Ni-Cu compound Ni2Cu3, (001)-oriented slab, t_film ≈ 12 Å, surface ∥ parent {110}_cubic, outermost Cu → Au by LDA -> work function 5.5 eV
PtNiGeSi(010) (P2_1/m), film thickness 7.2 Å by PBEsol -> work function 4.8 eV
TiMoC (P3m1), (11-20) surface, 7.5 Å film by PBE -> work function 3.5 eV
Ag-Al compound AgAl (P-3m1), (10-10) slab, film thickness 10.3 Å by r2SCAN -> work function 4.4 eV